We ran GGA-PBE on BiMnO3 (space group R3m, #160) and found that its lattice constant a is 5.610 Å, its lattice constant c is 7.143 Å, its density is 7.983 g/cm³, its mean distance to the nearest neighbour is 2.024 Å, its shortest distance from O to its first shell of neighbours is 1.968 Å and its longest distance from O to its first shell of neighbours is 2.247 Å. In the lab, BiMnO3 (perovskite) shows a density of 8.43 g/cm³ (from unit-cell volume).
When FeGa13 (space group C2/m, #12) is calculated with GGA-PBE, the calculated band gap is 0.00 eV.
We ran PBE+D3(BJ) on SnSTe (space group P3m1, #156) (ε_[0001] = +2%, uniaxial) and found that its volume is 26.4 Å³/atom.
When Ta2CrC3 (space group Immm, #71) (+2% biaxial strain in (001), no Poisson relaxation) is calculated with GGA-PBE, the net magnetic moment is 0.38 μB/atom.